rearranged form of amorphous HfO2 with F, then modified (added HF: 5.0 per nm²), recoil ejection of HF from the surface, outward momentum normal to the surface imparted to the entire HF moiety, attached via 1 F–Hf bond with its F lying 2.49 Å beneath the topmost atom, 1.19 nm² simulation cell, 0 K | PBEsol on r2SCAN geometries (remark: not checked against measurements; a learned potential made the glass) | single-point removal energy of neutral HF with no geometry optimization: 1.77 eV